Calculated properties

Within LAK on r2SCAN geometries, an O atom (bonded to 3 In and 1 Ga; 3.92 Å from the defect) at interstitial H (charge +1; as a hydroxyl; nearest metals Zn at 2.4 Å, Zn at 2.4 Å, In at 2.7 Å, In at 3.4 Å and Ga at 3.5 Å) in amorphous In-Ga-Zn oxide (In:Ga:Zn = 2:2:1) (remark: such values missed their lab check; a learned potential made the glass) is found to have a C_Q (e²qQ/h) of ¹⁷O of 1.96 MHz.
An O atom (bonded to 3 Ga; 3.46 Å from the defect) at interstitial H (charge -1; as a hydroxyl; nearest metals Ga at 2.4 Å, Ga at 2.6 Å, Ga at 2.7 Å, Ga at 2.8 Å and Ga at 2.9 Å) in Ga2O3 in the amorphous state was studied in r2SCAN meta-GGA (remark: such values missed their lab check; a learned potential made the glass; metals trap two of the electrons, and in HSE06 such forms are almost never as stable as charge +1; includes a lasting rearrangement of the glass), where its C_Q (e²qQ/h) of ¹⁷O equals 6.23 MHz and its quadrupolar asymmetry parameter ηQ equals 0.25.
An O atom (bonded to 2 In and 2 Zn; 2.94 Å from the defect) at an O vacancy (charge +2; the missing O was bonded to 3 In and 1 Zn; nearest metals Zn at 1.7 Å, In at 2.6 Å, In at 2.7 Å, In at 2.8 Å and Zn at 3.2 Å) in amorphous In-Zn oxide (In:Zn = 1:3) was studied in HSE06 on r2SCAN geometries (remark: such values missed their lab check; a learned potential made the glass; includes a lasting rearrangement of the glass), where its C_Q (e²qQ/h) of ¹⁷O equals -2.53 MHz.
An O atom (neighbours Zn at 1.82 Å (which has 3 O), Ga at 1.84 Å (4 O), Zn at 1.94 Å (4 O); 2.92 Å from the defect) at an O vacancy holding one H (charge -1; as H on metal; the missing O was bonded to 1 Ga and 2 Zn; nearest metals Ga at 1.8 Å, Zn at 2.3 Å, Zn at 2.7 Å, In at 3.1 Å and Ga at 3.8 Å) in low-density a-InGaZnO4 (ρ = 4.75 g/cm³) was studied in HSE06 on r2SCAN geometries (remark: such values missed their lab check; a learned potential made the glass; metals trap two of the electrons, and in HSE06 such forms are almost never as stable as charge +1), where its C_Q (e²qQ/h) of ¹⁷O equals 4.69 MHz and its quadrupolar asymmetry parameter ηQ equals 0.49.
An O atom (bonded to 3 Ga; 2.87 Å from the defect) at an O vacancy holding one H (charge -1; as H on metal; the missing O was bonded to 2 Ga and 2 Zn; nearest metals Ga at 1.8 Å, Ga at 2.2 Å, Zn at 2.4 Å, Zn at 2.6 Å and Zn at 2.9 Å) in amorphous indium gallium zinc oxide with an atomic ratio of In:Ga:Zn = 1:3:6 was studied in r2SCAN meta-GGA (remark: such values missed their lab check; a learned potential made the glass; metals trap two of the electrons, and in HSE06 such forms are almost never as stable as charge +1), where its C_Q (e²qQ/h) of ¹⁷O equals 6.02 MHz and its quadrupolar asymmetry parameter ηQ equals 0.32.
Within HSE06 on r2SCAN geometries, an O atom (bonded to 4 Zn; 3.24 Å from the defect) at interstitial H (charge -1; as H on metal; nearest metals Zn at 1.6 Å, Zn at 1.7 Å, Zn at 3.2 Å, Zn at 3.2 Å and Zn at 3.2 Å) in amorphous gallium-zinc oxide (1:5 Ga:Zn) (remark: such values missed their lab check; a learned potential made the glass; usually not the lowest form at this charge) is found to have a C_Q (e²qQ/h) of ¹⁷O of -2.82 MHz.
An O atom (bonded to 3 In and 1 Ga; 3.65 Å from the defect) at an O vacancy holding one H (charge -1; as H on metal; the missing O was bonded to 4 In; nearest metals Ga at 1.7 Å, In at 1.7 Å, In at 1.8 Å, In at 3.2 Å and Zn at 3.6 Å) in amorphous indium gallium zinc oxide with an atomic ratio of In:Ga:Zn = 4:1:1 was studied in HSE06 on r2SCAN geometries (remark: such values missed their lab check; a learned potential made the glass; it may ionize in a larger cell; metals trap two of the electrons, and in HSE06 such forms are almost never as stable as charge +1), where its C_Q (e²qQ/h) of ¹⁷O equals 2.63 MHz.
An O atom (bonded to 3 Ga; 2.87 Å from the defect) at an O vacancy holding one H (charge +1; as H on metal; the missing O was bonded to 2 In and 1 Ga; nearest metals Ga at 1.7 Å, In at 2.1 Å, In at 2.8 Å, Ga at 3.1 Å and Ga at 3.2 Å) in amorphous indium-gallium oxide (1:1 In:Ga) was studied in HSE06 on r2SCAN geometries (remark: such values missed their lab check; a learned potential made the glass), where its C_Q (e²qQ/h) of ¹⁷O equals 5.61 MHz.
Within r2SCAN with semicore states, an O atom (bonded to 2 In and 2 Zn at 2.01 to 2.31 Å) in amorphous indium-zinc oxide (1:1 In:Zn) (quenched structure 3, no defects) (remark: such values missed their lab check; a learned potential made the glass) is found to have a C_Q (e²qQ/h) of ¹⁷O of -1.75 MHz.
Within r2SCAN with semicore states, an O atom (bonded to 1 Ga and 3 Zn at 1.92 to 2.02 Å) in amorphous indium gallium zinc oxide with an atomic ratio of In:Ga:Zn = 3:1:2 (quenched structure 3, no defects) (remark: such values missed their lab check; a learned potential made the glass) is found to have a C_Q (e²qQ/h) of ¹⁷O of 0.74 MHz.
Within r2SCAN meta-GGA, an O atom (bonded to 1 In, 2 Ga and 1 Zn; 3.96 Å from the defect) at an O vacancy holding one H (charge +1; as H on metal; the missing O was bonded to 1 Ga and 3 Zn; nearest metals Ga at 1.7 Å, Zn at 2.1 Å, Zn at 2.1 Å, Zn at 2.3 Å and Ga at 3.0 Å) in amorphous indium gallium zinc oxide with an atomic ratio of In:Ga:Zn = 1:3:2 (remark: such values missed their lab check; a learned potential made the glass) is found to have a C_Q (e²qQ/h) of ¹⁷O of 4.02 MHz and a quadrupolar asymmetry parameter ηQ of 0.34.
An O atom (bonded to 2 In and 1 Ga; 2.42 Å from the defect) at interstitial H (charge -1; as H on metal; nearest metals In at 1.8 Å, Zn at 1.9 Å, Ga at 2.7 Å, In at 2.9 Å and In at 3.3 Å) in amorphous indium gallium zinc oxide with an atomic ratio of In:Ga:Zn = 3:1:1 was studied in LAK on r2SCAN geometries (remark: such values missed their lab check; a learned potential made the glass; usually not the lowest form at this charge), where its C_Q (e²qQ/h) of ¹⁷O equals 5.05 MHz.
An O atom (bonded to 1 Ga and 2 Zn at 1.81 to 1.91 Å) in amorphous indium gallium zinc oxide with an atomic ratio of In:Ga:Zn = 2:1:1 (quenched structure 7, no defects) was studied in r2SCAN with semicore states (remark: such values missed their lab check; a learned potential made the glass), where its C_Q (e²qQ/h) of ¹⁷O equals 4.75 MHz.
Within r2SCAN meta-GGA, an O atom (bonded to 3 In and 1 Ga; to 2 In and 1 Ga without the defect; 2.74 Å from the defect) at an O vacancy holding one H (charge -1; as H on metal; the missing O was bonded to 2 In and 1 Ga; nearest metals In at 1.4 Å, In at 1.9 Å, Ga at 2.2 Å, In at 3.4 Å and In at 3.4 Å) in amorphous indium-gallium oxide (2:1 In:Ga) (remark: such values missed their lab check; a learned potential made the glass; metals trap two of the electrons, and in HSE06 such forms are almost never as stable as charge +1; the sign means little, as η is near 1) is found to have a C_Q (e²qQ/h) of ¹⁷O of 2.67 MHz and a quadrupolar asymmetry parameter ηQ of 0.95.
An O atom (bonded to 1 In and 2 Ga; 3.67 Å from the defect) at interstitial H (charge -1; as a hydroxyl; nearest metals Ga at 2.4 Å, In at 2.6 Å, Ga at 2.6 Å, In at 3.0 Å and Zn at 3.1 Å) in amorphous indium gallium zinc oxide with an atomic ratio of In:Ga:Zn = 2:3:1 was studied in LAK on r2SCAN geometries (remark: such values missed their lab check; a learned potential made the glass; metals trap two of the electrons, and in HSE06 such forms are almost never as stable as charge +1), where its C_Q (e²qQ/h) of ¹⁷O equals 5.06 MHz.
An O atom (of a hydroxyl; neighbours In at 2.14 Å (which has 5 O), In at 2.22 Å (6 O); H at 0.974 Å; 0.97 Å from the defect) at interstitial H (charge -1; as a hydroxyl; nearest metals In at 2.6 Å, In at 2.7 Å, In at 3.0 Å, Zn at 3.0 Å and In at 3.2 Å) in amorphous In-Ga-Zn oxide (In:Ga:Zn = 4:2:3) was studied in r2SCAN meta-GGA (remark: such values missed their lab check; a learned potential made the glass; metals trap two of the electrons, and in HSE06 such forms are almost never as stable as charge +1), where its C_Q (e²qQ/h) of ¹⁷O equals -5.88 MHz and its quadrupolar asymmetry parameter ηQ equals 0.42.